Simulation summary

Task: estimate the r2SCAN result for ruthenium (Fm-3m, #225) (in shear on (111) along [11-2], other stresses relaxed).
Answer: shear-induced dilatation at 1.4% shear strain 0.0 %, shear-induced dilatation at 3.5% shear strain 0.0 % and shear-induced dilatation at 7% shear strain 0.2 %